Simulation summary

We ran ωB97M-V/SMD//B3LYP-D4 on the fourth transition state in the aqueous cleavage of the Mo-O bond of MoO2(OH)-OMoO2OH (a cluster model of MoO3) by HF2⁻ (4 further explicit waters, etchant at 1 mol/L, a path on which the metal first binds the new group; at this point: Mo-O breaks) and found that its IAO partial charge of the central Mo is 2.00 e and its IAO atomic charge on the departing O atom is -0.82 e.